Calculated properties

HSE06 run on AlCuSe₄Sn [I4̄] finished: calculated band-gap energy = 1.59 eV [experiment: AlCuSe4Sn (tetragonal): band gap 1.9 eV]
HSE06 run on AgF₂O₂Ta [P2₁/m] finished: calculated band-gap energy = 4.34 eV
r2SCAN run on Ni3Au2In2 [R-3m] finished: imaginary part of the dielectric constant due to interband transitions at 0.5 eV = 57, imaginary part of the dielectric constant due to interband transitions at 0.75 eV = 26, imaginary part of the dielectric constant due to interband transitions at 1 eV = 23, imaginary part of the dielectric constant due to interband transitions at 1.25 eV = 19, imaginary part of the dielectric constant due to interband transitions at 1.5 eV = 16, imaginary part of the dielectric constant due to interband transitions at 2 eV = 11
r2SCAN run on Ca₂FeRhSn₄ [Amm2] finished: E_form = -0.45 eV/atom
r2SCAN+rVV10 run on C₁₅H₁₆ClNO₂S [P1̄] finished: electron effective mass for density of states calculations = 3.0 m0, conduction-band effective DOS at 300 K = 1.3e+20 per cm³, energy separation between the two lowest conduction bands = 0.04 eV, hole mass = 29 m0, hole density-of-states effective mass = 13 m0, effective density of states in the valence band at 300 K = 1.2e+21 per cm³
r2SCAN+rVV10 run on BaAu2SnSe4 [I222] finished: mean net atomic charge of Ba from Bader analysis = 1.53 e, mean net atomic charge of Au from Bader analysis = -0.05 e, mean net atomic charge of Sn from Bader analysis = 1.26 e, mean net atomic charge of Se from Bader analysis = -0.67 e
r2SCAN run on Ba3Ca2Au4 [C2/m] finished: real part of the dielectric function at 633 nm = -7.7, imaginary part of the dielectric function at 633 nm = 6.8
r2SCAN run on IrLa₅Sn₂ [Pbam] finished: number of 5s electrons per tin atom in filled states = 1.4, occupied Sn 5s band centre relative to EF = -6.96 eV, number of 5p electrons per tin atom in filled states = 3.0, occupied Sn 5p band centre relative to EF = -1.57 eV
r2SCAN run on Al₅Mg₂Ti [I4/mmm] finished: σ_abs/V for a small spherical nanoparticle in water at λ = 400–700 nm = 8.6 μm²/μm³, σ_abs/V for a small spherical nanoparticle in water at λ = 700–1350 nm = 3.1 μm²/μm³
r2SCAN run on Al₃Fe₂Sr [Cmcm] finished: minimum iron–aluminum bond distance d_min = 2.52 Å, minimum strontium–aluminum bond distance d_min = 3.22 Å
r2SCAN run on LaPd2Au10 [Fmmm] finished: unscreened intraband plasma energy = 4.42 eV, minimum unscreened plasma energy over polarizations = 3.52 eV, plasmonic FOM (−Re ε/Im ε) at 633 nm = 0.28, solar absorptance of an opaque sample = 36 %, visible transmittance T_vis at a film thickness of 10 nm = 26 %, spectral extent of optical hyperbolicity = 0.00 eV
r2SCAN run on NaSrNb2O6F [I-4m2] finished: electron effective mass for density of states calculations = 1.6 m0, conduction-band effective DOS at 300 K = 4.9e+19 per cm³, energy separation between the two lowest conduction bands = 0.02 eV, hole mass = 1.5 m0, hole density-of-states effective mass = 2.7 m0, effective density of states in the valence band at 300 K = 1.1e+20 per cm³